Calculated properties

1. cubic Mn6Ti8O25 (Pm-3m): r2SCAN+rVV10 incompressibility 120 GPa
2. rhombohedral GaSiS (R-3m): r2SCAN+rVV10 ρ_calc 3.37 g/cm3, signed distance to the hull of all other phases (positive above) 27 meV atom⁻¹, E_coh 4.13 eV/atom
3. tetragonal Zn2OSe (I-42d): r2SCAN computed E_g 1.15 eV
4. rhombohedral ordered K0.25Na0.75Mg0.875Zn0.125H3 (R-3): r2SCAN ρ_calc 1.75 g/cm3, signed distance to the hull of all other phases (positive above) 25 meV atom⁻¹, E_coh 2.22 eV/atom
5. (110) cubic HfPtSn surface (F-43m), slab: large: the study of adsorption in HSE06+D4 (starting from r2SCAN+rVV10's structures) ΔE_ads(CO) at the HSE06-D4 level -1.78 eV
6. rhombohedral NdZnAsO (R-3m): r2SCAN E_f -1.99 eV/atom
7. monoclinic ordered Sn0.25Ge0.5Si0.25 (Pc): HSE06 computed direct band gap 0.90 eV, computed E_gap with SO coupling 0.79 eV
8. orthorhombic LiTh2N3 (Immm): r2SCAN ρ_calc 9.79 g/cm3, signed distance to the hull of all other phases (positive above) 70 meV atom⁻¹, E_coh 6.15 eV/atom